Simulation summary

[PBEsol] TiTaRu2 [Fm-3m], (221) surface: surface formation energy = 2.68 J/m²